NaKCsSb (space group P-3m1) by PBEsol => density ρ 3.264 g cm⁻³, mean nearest-neighbor separation 3.492 Å, unit cell dimension a 5.653 Å, c-axis length 11.64 Å, Sb-site bond length averaged over the 3 nearest neighbours 3.266 Å
InMo2C (space group R3m) by GAM => E_f 0.19 eV atom⁻¹
Ag8Ge (space group I4/mmm) by PET-OMAD-S (machine-learned potential) => lowest zone-centre optic mode frequency (negative when imaginary) 81.83 1/cm
AlMg3ScO6 (space group R3m) by PBEsol => density ρ 3.255 g cm⁻³, mean nearest-neighbor separation 1.943 Å, unit cell dimension a 3.250 Å, c-axis length 40.31 Å, Mg-site bond length averaged over the 4 nearest neighbours 1.967 Å